Calculated properties

amorphous In-Ga-Zn-O (In:Ga:Zn = 5:1:6), In atom (neighbours O at 2.08, 2.13, 2.17 and 2.27 Å; H at 2.00 Å; nearest metal Zn at 3.01 Å; 2.0 Å from the defect) at an O vacancy holding one H (charge 0; as H on metal; the missing O was bonded to 2 In and 2 Zn; nearest metals In at 1.7 Å, In at 2.1 Å, Zn at 2.5 Å, Zn at 2.7 Å and Zn at 2.9 Å) by DFT (r2SCAN) (remark: not checked against measurements; a learned potential made the glass; it may ionize in a larger cell; this method's Ga and In couplings were 30 to 70% too small in two measured radicals; the isotropic part lacks core polarization; this form is never the stable one in HSE06) → ¹¹⁵In isotropic hyperfine coupling constant 389 MHz, smallest-magnitude principal value of the ¹¹⁵In hyperfine tensor 363 MHz, ¹¹⁵In HFCC (intermediate-magnitude principal component) 364 MHz, principal hyperfine parameter A_ii of ¹¹⁵In (largest in magnitude) 441 MHz
clean α-Al2O3(1-102) surface, surface Al atom (bonded to 5 O, and to O of the adsorbate; 0.1 Å below the adsorbate-free surface's top heavy atom; one of 2 alike) beside intact adsorbed acetic acid, θ = 0.82 nm⁻² by r2SCAN ΔSCF on r2SCAN+rVV10 geometries (remark: at best metastable, as a reacted form is lower) → E_B(Al 2p3/2) − E_B(substrate Al 2p3/2) -0.01 eV, initial-state component of the Al 2p3/2 binding energy shift with respect to the substrate line -0.25 eV, relaxation contribution to the Al 2p3/2 chemical shift with respect to the substrate peak 0.24 eV
α-quartz SiO2(10-10) with 7.6 vicinal silanols per nm², after adsorbing 1.5 HCl per nm², 1.31 nm² cell by r2SCAN+rVV10 (remark: from a provisional projection) → average ICOHP of the H-Cl bonds for added H coordinated to 1 Cl -7.26 eV, avg. H-Cl bond order from ICOBI, added H on 1 Cl 0.77
pristine Ru(0001), band of the skeletal bend at CH bonded to two C and N (mixed with the skeletal bend at N bonded to two C and Ru; rock of CH3 bonded to C; the 3rd highest in wavenumber of 3 such; one mode per cell) at the reacting site after the step SiH3(NiPr2) → SiH3* + NiPr2*, cell covering 1.0 square nanometres by DFT (PBEsol) (remark: such values missed their lab check in r2SCAN+rVV10; the product may have lower forms) → harmonic vibrational frequency 300 cm^-1
SiI2OCH(CH3)2* dissociation into SiIOCH(CH3)2* and I* on the Si-terminated C49-TiSi2(021) surface (a < c < b) by optB88-vdW//rev-vdW-DF2 (remark: the same calculation in rev-vdW-DF2 missed its lab check; the saddle is mainly another motion than the bond's breaking) → E_TS − E_IS, with the adsorbed reactant as initial state 0.13 eV
monoclinic zirconia, Se(O), O site in a shell of 4 Zr, mean radius 2.21 Å, charge states +4 and +3 with net moments of 0 μB and 1 μB respectively, the +3 state being metastable by hybrid DFT (HSE06) (remark: it has rearranged away from the named sites; one charge is never the lowest (negative U); the carrier changes its orbital on the way; the host also self-traps holes; such barriers missed their lab check, and real ones can be far lower) → ΔE_b for hole capture, q = +3 (classical, from potential energy curves along the configuration coordinate) 0.08 eV, non-radiative hole-capture barrier by Marcus theory, starting from charge state +3 0.09 eV
the aqueous cleavage of the Si-Si bond of SiF3-SiH3 (a cluster model of silicon) by HF2⁻ with NH4⁺, 3 further explicit waters, etchant at 1 mol/L, its parts already together, associative path by PBE0-D3(BJ)/SMD//B3LYP-D4 (remark: this method missed its lab check; the change with temperature is unreliable) → base-10 logarithm of the per-bond Eyring rate in s⁻¹ at 80 °C and a pre-associated etchant concentration of 1 mol L⁻¹ 2.5
niobium carbide in No. 225, Au diffusing interstitially by RPBE on r2SCAN geometries (remark: not checked against measurements; the ideal crystal is unstable in this method) → 3D migration barrier 3.78 eV, transition-state solution energy of Au, highest saddle, vs. elemental bulk Au 12.10 eV, E_int − E_min, with E_int for the true interstitial and E_min for the lowest-energy form, on a host site 1.97 eV, migration barrier for purely interstitial diffusion, without occupying a host lattice site 1.81 eV
substitution of Si by Al at the coincidence interface formed by the Si-terminated (111) surface of CoSi2 and the (0001) surface of β-Si3N4, Γ = 1/0.49 atoms/nm², 4:1 interface supercell, twisted by 0°, Si3N4 lattice strained -1.2% and -1.2% by RPBE (remark: the same calculation in r2SCAN missed its lab check; an idealized interface, with no sites tried inside the Si3N4; depends on the coverage, as the cell is narrow; the fracture surfaces are metastable; holds only for this coverage, as the guest rebuilds the face; includes a transfer of charge that parted faces wouldn't have) → ΔW_sep per solute atom (Rice-Wang), solute on the Si3N4 fracture surface, negative for embrittlement 0.02 eV
monoclinic HfO2 in P21/c, S on O's site next to Sc on Hf's site, charge -1, on the O site with 3 Hf at 2.04 to 2.14 Å by DFT (r2SCAN) (remark: such values missed their lab check, which had only other elements; the frozen core may make Hf's shifts 10 to 20% too large) → initial-state Hf 4f core-level binding-energy shift relative to the perfect crystal, averaged over 2 atoms 3.0 Å from the defect center -0.17 eV, initial-state Hf 4f core-level binding energy shift relative to the pristine crystal for an atom 3.3 Å from the defect center -0.27 eV, initial-state Hf 4f core-level binding energy shift relative to the pristine crystal for an atom 3.9 Å from the defect center -0.29 eV
diamond (carbon), Zn(C), charge 0, spin 1, about C2v symmetry, nucleus: C with 4 C at 1.54 to 1.55 Å, 2.53 Å from the atom with the most spin, mean of 2 alike by r2SCAN on HSE06 geometries → local spin population from Voronoi analysis 0.012 electrons
Hf0.75Zr0.25O2 in the orthorhombic Pbcn structure with 3.12% Ca on the cation sublattice and 1.56% charge-compensating vacancies on the O sublattice, zero stress, one Hf23Zr8CaO63 special quasirandom structure (SQS) by r2SCAN+rVV10 → effective number of nearest neighbors of Ca 5.0, average first-shell bond length of Ca 2.270 angstrom, effective number of nearest neighbors of Hf 5.8, average first-shell bond length of Hf 2.080 angstrom, effective number of nearest neighbors of Zr 5.6, average first-shell bond length of Zr 2.084 angstrom
gaseous BMe2(Me-amd), name: (N,N'-dimethylacetamidinato)dimethylborane by ωB97M-V//ωB97X-D3(BJ) → contribution of nitrogen 2p atomic orbitals to the molecular orbital that loses an electron on vertical ionization 84 %, contribution of hydrogen 1s atomic orbitals to the molecular orbital that loses an electron on vertical ionization 11 %, hole-orbital RMS radius (vertical ionisation) 1.8 angstrom
m-phase ZrO2 (P21/c) containing magnesium at 6.25% and molybdenum at 6.25% of all cations, zero stress, one Zr28Mg2Mo2O64 special quasirandom structure (SQS) by r2SCAN+rVV10 (remark: not checked against measurements) → average ion-clamped dielectric constant ε_∞ 5.06
pristine Mo(110), band of the symmetric Mo-C stretch of C bonded to two C and two Mo (mixed with the symmetric Mo-C stretch of CH bonded to two C and two Mo; skeletal bend at CH bonded to two C and two Mo; one mode per cell) at the reacting site after the step C5H5* → C5H4* + H* (earlier: Cp is adsorbed alone), cell covering 1.1 square nanometres by rev-vdW-DF2 (remark: the product may have lower forms) → average bond length for the stretching mode 2.294 angstrom
amorphous In-Zn oxide (In:Zn = 1:2), O atom (bonded to 1 In and 3 Zn; to 4 Zn without the defect; 2.81 Å from the defect) at an O vacancy holding one H (charge +1; as H on metal; the missing O was bonded to 2 In and 2 Zn; nearest metals Zn at 1.9 Å, In at 2.0 Å, Zn at 2.3 Å, In at 2.4 Å and Zn at 3.3 Å) by DFT (r2SCAN) (remark: such values missed their lab check; a learned potential made the glass) → C_Q (e²qQ/h) of ¹⁷O -2.46 MHz, quadrupolar asymmetry 0.21